Simulation summary

The band of the O-H stretch of hydrogen-bonded OH bonded to Hf and two La (one mode per cell) at the reacting site after the step O-HfCl3* + H2O → O-HfCl2(OH)* + HCl (earlier: HfCl4 binds at O-H and loses Cl as HCl) on hydroxylated (0001) face of La₂O₃ in the hexagonal phase with an areal density of 10.0 OH per nm² (1.2 nm² cell) was studied in r2SCAN+rVV10 (remark: such values missed their lab check in r2SCAN+rVV10; one of several forms of this termination; the product may have lower forms; rough for a hydrogen-bonded group), where its anharmonic wavenumber estimated from a Morse potential equals 3358 1/cm. Within r2SCAN+rVV10, the band of the O-H stretch of hydrogen-bonded OH bonded to Si (one mode per cell) at the reacting site after the step O-SiMe3* + MgCp2 → O-Mg(C5H5)* + Si(C5H5)Me3 (earlier: SiMe3(NMe2) binds at O-H and loses NMe2 as HNMe2) on Q³ α-cristobalite SiO₂(101) surface (4.9 SiOH nm⁻²) (1.6 nm² cell) (remark: such values missed their lab check in r2SCAN+rVV10; the product may have lower forms; rough for a hydrogen-bonded group) is found to have an anharmonic wavenumber estimated from a Morse potential of 3336 1/cm. Within r2SCAN+rVV10, the band of the N-H stretch of weakly hydrogen-bonded NH bonded to two Si (2 modes per cell) at the reacting site before the step N-H* + SiHCl3 → N-SiHCl2* + HCl on (0001)-oriented β-Si₃N₄ with 6.0 NH₂ and 6.0 NH surface species per nm² (1.5 nm² cell) (remark: such values missed their lab check in r2SCAN+rVV10; rough for a hydrogen-bonded group) is found to have an anharmonic wavenumber estimated from a Morse potential of 3222 1/cm.